r2SCAN predicts that PtRhScY (P4mm) has a principal component of the electric field gradient at the yttrium site of -3.38 ×10²¹ V/m², an electric field gradient asymmetry η at the yttrium nucleus of 0.00, a principal component of the electric field gradient at the scandium site of 0.33 ×10²¹ V/m², an electric field gradient asymmetry η at the scandium nucleus of 0.00, a Sc quadrupolar coupling constant CQ (absolute value) of 1.78 MHz and a highest-frequency Sc NQR line of 0.381 MHz.

r2SCAN predicts that SnZnAc₂O₆ (P2₁/c) has a principal component of the electric field gradient at the zinc site of -0.31 ×10²¹ V/m², an electric field gradient asymmetry η at the zinc nucleus of 0.47, a Zn quadrupolar coupling constant CQ (absolute value) of 0.905 MHz, a highest-frequency Zn NQR line of 0.261 MHz, a principal component of the electric field gradient at the actinium site of -24.0 ×10²¹ V/m² and an electric field gradient asymmetry η at the actinium nucleus of 0.31.